Computed values

crystal & symmetry & case & functional & remark & substitutional energy [eV] \\
\hline
Ba1 Ca1 & R$\bar{3}$m, #166 & Y$_{Ca}$ center, substituted fraction x = 1/16 & HSE06 hybrid DFT & - & 0.77 \\
Mo3 S5 Se3 Ti1 & Cm, #8 & N$_{Se}$ center (site 2 of 3), substituted fraction x = 1/6 & r2SCAN+rVV10 & - & 1.45 \\
Cu2 Mo1 Ni1 & P4mm, #99 & Pt$_{Ni}$ center, substituted fraction x = 1/8 & r2SCAN meta-GGA & - & -0.54 \\
Mo1 Ta1 W6 & Cmmm, #65 & Pb$_{Mo}$ center, substituted fraction x = 1/4 & r2SCAN meta-GGA & - & 3.56 \\
Sr2Pd4InAs3 & C222 & Ca substituting for Sr, 1 in 6 & r2SCAN meta-GGA & - & 0.20 \\
S4 Ta1 & C2/c, #15 & Se$_{S}$ center (site 4 of 4), substituted fraction x = 1/32 & PET-OMat-S+D3(BJ) (machine-learned potential) & - & 0.30 \\
Al4 B1 Ga3 N8 & Cm, #8 & Pb$_{Ga}$ center (site 2 of 2), substituted fraction x = 1/12 & SevenNet-l3i5 (machine-learned potential) & - & 4.36 \\
C6 Cr23 & Fm$\bar{3}$m, #225 & B$_{C}$ center, substituted fraction x = 1/6 & SCAN & doubtful: it includes the strain energy of another functional's geometry & -0.23 \\
La2 O1 Y2 & P4/mmm, #123 & Lu$_{Y}$ center (14-fold site), substituted fraction x = 1/12 & DFT (PBEsol) & - & 0.06 \\
δ-FeAl$_3$Si$_2$ & Pbcn, #60 & Mo$_{Fe}$ center, substituted fraction x = 1/4 & PET-OMat-S (machine-learned potential) & - & 1.27 \\
Cd8Se5Te3 & Pm & Cl substituting for Se (site 1 of 5), 1 in 10 & HSE06 hybrid DFT & doubtful & 0.82 \\
Al1 N6 Sc3 Y2 & C2, #5 & Hf$_{Sc}$ center (site 2 of 3), substituted fraction x = 1/9 & DFT (PBEsol) & doubtful & -0.46 \\
alpha-Ga2O3 & R-3c & Si substituting for Ga, 1 in 16 & PET-OMat-S (machine-learned potential) & - & -0.87 \\
B11 TiAg & - & Mg$_{Ti}$ center, substituted fraction x = 1/16 & r2SCAN meta-GGA & doubtful & 0.73 \\
AgCd2GaTe4 & I-42m & Al substituting for Ga, 1 in 4 & HSE06 hybrid DFT & - & -0.41 \\
rock-salt GaTe & Fm-3m & Sb substituting for Ga, 1 in 16 & TM & doubtful: it includes the strain energy of another functional's geometry & 0.45 \\